Simulation summary

unsupported 5-cation-layer (111) slab cleaved from ferroelectric o-ZrO2 (Pca21), polar axis c, at +1.5% biaxial strain, with 1 × (OH⁻ added on the positive face and H⁺ added on the negative face) per 47 Å² cell by r2SCAN+rVV10 (remark: not checked against measurements; sensitive to the arrangement of H; the k-mesh can miss a band edge) → ionisation energy E_I on the P+ side 6.50 eV, ionization potential of the negatively polarized surface 5.97 eV, electron affinity of the positive polar surface 2.50 eV, electron affinity of the negative polar surface 1.97 eV, computed electronic band gap (counting any surface states) 4.00 eV